Calculated properties

compound & case & functional & remark & result \\
\hline
4H-SiC & (Ti$_{Si}$ + S$_{C}$) complex, 4H, charge 0, spin 1, on quasi-cubic C and Si sites, C3v symmetry & HSE06 & - & net spin magnetization summed over all C sites 0.29 electrons; net spin magnetization summed over all S sites 0.11 electrons; net spin magnetization summed over all Si sites 0.36 electrons; net spin magnetization summed over all Ti sites 1.24 electrons \\
cubic diamond (C) & Se$_{C}$, Q = -1, S = 1/2, point group ~Cs & PBEsol on HSE06 geometries & this charge is never the stable one; probably depends on the cell's size & net spin magnetization summed over all C sites 0.83 electrons; net spin magnetization summed over all Se sites 0.17 electrons \\